C10H9BrCuNS [P-1] by r²SCAN+rVV10 -> stiffness matrix element C$_{44}$ 10.2 GPa, stiffness matrix element C$_{55}$ 3.8 GPa, stiffness matrix element C$_{66}$ 2.2 GPa, stiffness matrix element C$_{14}$ -1.5 GPa, stiffness matrix element C$_{15}$ -0.8 GPa, stiffness matrix element C$_{16}$ 0.6 GPa
Br$_{2}$Cl$_{4}$K$_{2}$Ru [Fmmm] by r²SCAN+rVV10 -> electron effective mass m* 4.70 m0
usovite-type Ba$_{2}$CaCr$_{2}$CuF$_{14}$ by r²SCAN+U -> hydrostatic pressure coefficient of the energy gap -35.5 meV/GPa, theoretical slope of E$_{g}$ versus the natural logarithm of volume 2.16 eV, theoretical V(∂E$_{g}$^dir/∂V) 2.25 eV, volume dependence of the magnetic moment, ∂ln m/∂ln V 0.04, incompressibility K 60.9 GPa
AgAl$_{3}$Ga$_{4}$Sr$_{2}$ [P$\bar{4}$m2] by r²SCAN -> NN Ga–Al separation 2.56 angstrom, NN Ag–Ga separation 2.66 angstrom, NN Sr–Al separation 3.37 angstrom
SrPt4Si12 [Im-3] by r²SCAN -> shear modulus G 8.8 GPa, Young's modulus (Y) 25.9 GPa, ν 0.47, mass per unit volume 6.77 g/cm3, incompressibility K 135 GPa, universal anisotropy index A^U 11
ordered Ni$_{7}$Ga$_{0.5}$Al$_{0.5}$ [P4/mmm] by r²SCAN -> ρλ along the worst axis 11.4 ×10⁻¹⁶ Ω m², spin polarisation of the current 54 %
Cu$_{3}$P$_{2}$S$_{8}$ [P$\bar{3}$m1] by r²SCAN+rVV10 -> NN P–S separation 1.97 angstrom, NN Cu–S separation 2.36 angstrom
F$_{12}$Li$_{3}$Mg$_{4}$Tl [Im$\bar{3}$] by r²SCAN -> theoretical bandgap energy 6.1 eV
CeHf$_{2}$N$_{4}$ [Cmcm] by r²SCAN -> Ce 5d projected DOS at the Fermi level (states/eV per Ce atom) 0.009, Ce 4f projected DOS at the Fermi level (states/eV per Ce atom) 0.016, Hf 5d projected DOS at the Fermi level (states/eV per Hf atom) 0.010, N 2p projected DOS at the Fermi level (states/eV per N atom) 0.011
GaNi$_{9}$Sb$_{2}$ [P4/mmm] by r²SCAN -> ΔE$_{f}$ -0.2 eV/atom
Zr6Zn23As [Fm-3m] by r²SCAN -> interband contribution to ε$_{2}$ at 0.5 eV 72, interband contribution to ε$_{2}$ at 0.75 eV 52, interband contribution to ε$_{2}$ at 1 eV 48, interband contribution to ε$_{2}$ at 1.25 eV 30, interband contribution to ε$_{2}$ at 1.5 eV 25, interband contribution to ε$_{2}$ at 2 eV 22
K$_{3}$LaPu$_{2}$S$_{6}$ [C2/m] by r²SCAN+rVV10 shifted to the HSE06 gap -> refractive index in the long-wavelength limit 2.13, optical dielectric constant 4.52, n at 589 nm 2.23, birefringence in the long-wavelength limit 0.192, 589 nm birefringence 0.266, direct optical absorption onset E$_{onset}$ at 1 μm⁻¹ 2.69 eV
InMgScY [F$\bar{4}$3m] by r²SCAN -> N(E$_{F}$) 0.67 per eV per atom
F$_{2}$LiNbO$_{2}$ [P2$_{1}$/c] by r²SCAN -> mean atomic volume 11 Å^3/atom
F$_{3}$OSb [P$\bar{1}$] by r²SCAN+rVV10 -> electron mass 16° off the c-axis 0.57 m0, electron effective mass at 10° from the b axis 0.67 m0, effective electron mass along a* 1.0 m0
GeLi$_{4}$O$_{6}$Pt [C2] by r²SCAN -> main component V$_{zz}$ of the EFG tensor at Ge 1.67 ×10²¹ V/m², Ge quadrupolar asymmetry parameter η$_{Q}$ 0.69, abs(C$_{Q}$) for Ge 7.92 MHz, max. NQR freq. (Ge) 1.27 MHz
AgIrO$_{6}$Sb [P$\bar{3}$1c] by r²SCAN -> Ag 4d projected DOS at the Fermi level (states/eV per Ag atom) 0.38, Ir 5d projected DOS at the Fermi level (states/eV per Ir atom) 0.63, Sb 5s projected DOS at the Fermi level (states/eV per Sb atom) 0.028, Sb 5p projected DOS at the Fermi level (states/eV per Sb atom) 0.025, O 2p projected DOS at the Fermi level (states/eV per O atom) 0.15
Cs3TiTe3 [C2/m] by r²SCAN+rVV10 -> theoretical bandgap energy 0.7 eV
PaS$_{3}$Sc [Cmcm] by r²SCAN -> distance to the convex hull 0.0 meV atom⁻¹, cohesive energy E$_{c}$ 5.91 eV/atom, mass per unit volume 5.89 g/cm3, DFT+SOC formation energy -2.052 eV/atom
Sc3Mg2Hf2 [Cmmm] by r²SCAN -> ΔE$_{f}$ 0.0 eV/atom
lithium metaantimonate [Pnna] by r²SCAN -> electron effective mass m* 0.44 m0
C$_{3}$H$_{8}$N$_{10}$O$_{4}$ [P$\bar{1}$] by r²SCAN+rVV10 shifted to the HSE06 gap -> refractive index for 589 nm light polarised at an angle of 22° to the a-axis 1.60, index of refraction at 38° to the b-axis for a wavelength of 589 nm 1.89, n(589 nm) at 32° from c 1.97
Cu8Zn2Al [C2/m] by r²SCAN -> ρλ along the worst axis 9.06 ×10⁻¹⁶ Ω m²
C$_{2}$MgO$_{6}$Rb$_{2}$ [R$\bar{3}$m] by r²SCAN -> stiffness matrix element C$_{11}$ 152 GPa, stiffness matrix element C$_{12}$ 53.7 GPa, stiffness matrix element C$_{13}$ 30.8 GPa, stiffness matrix element C$_{33}$ 49.8 GPa, stiffness matrix element C$_{44}$ 12.0 GPa, stiffness matrix element C$_{14}$ 1.3 GPa